Calculated properties

| Formula | Symmetry | System | Functional | Result |
|---|---|---|---|---|
| Ba4Hf3O10 | I4/mmm | holes in the valence band | HSE06 with spin–orbit coupling | Seebeck coefficient at 900 K and a carrier concentration of 1e+18 cm⁻³ 853 μV K⁻¹; Seebeck coefficient at 900 K and a carrier concentration of 1e+19 cm⁻³ 655 μV K⁻¹; Seebeck coefficient at 900 K and a carrier concentration of 1e+20 cm⁻³ 457 μV K⁻¹; Seebeck coefficient at 900 K and a carrier concentration of 1e+21 cm⁻³ 259 μV K⁻¹ |
| ordered GeSe0.875S0.125 | P-1 | at 300 kelvin | r²SCAN+rVV10 | median speed of the phonons responsible for heat conduction along the hardest heat-flow direction 1.2 km/s; median relaxation time of heat-carrying phonons along the lowest-κ direction 33 ps |
| Ca6GeO8 | Fm-3m | - | DFT (r2SCAN) | highest polar LO phonon frequency 597 1/cm |
| ScRhTe | F-43m | - | DFT (r2SCAN) | single-crystal elastic constant C11 187 GPa; single-crystal elastic constant C12 87.7 GPa; single-crystal elastic constant C44 53.8 GPa |
| Ni3Mo2O8(TeO3) | C2/m | at 300 kelvin | r²SCAN+U | phonon frequency at 50% of cumulative κ_lat (grain size 100 nm) 64 1/cm; phonon frequency at 90% of cumulative κ_lat (grain size 100 nm) 167 1/cm |
| NaNbSeS | P63mc | - | DFT (r2SCAN) | vibrational free energy at 50 K 39 meV/atom; vibrational free energy at 100 K 37 meV/atom; vibrational free energy at 200 K 23 meV/atom; vibrational free energy at 298 K -1 meV/atom; vibrational free energy at 600 K -115 meV/atom; vibrational free energy at 1000 K -326 meV/atom |
| SnGe4O9 | C2 | holes in the valence band | r²SCAN with spin–orbit coupling | Seebeck coefficient at 900 K and a carrier concentration of 1e+18 cm⁻³ 815 μV K⁻¹; Seebeck coefficient at 900 K and a carrier concentration of 1e+19 cm⁻³ 617 μV K⁻¹; Seebeck coefficient at 900 K and a carrier concentration of 1e+20 cm⁻³ 418 μV K⁻¹; Seebeck coefficient at 900 K and a carrier concentration of 1e+21 cm⁻³ 217 μV K⁻¹ |
| BiGa3(BO3)4 | R32 | - | DFT (r2SCAN) | rms thermal displacement of O atoms parallel to c at 298 K 0.090 Å; 298 K rms displacement ⟨u_⊥c²⟩^(1/2) of oxygen atoms 0.074 Å |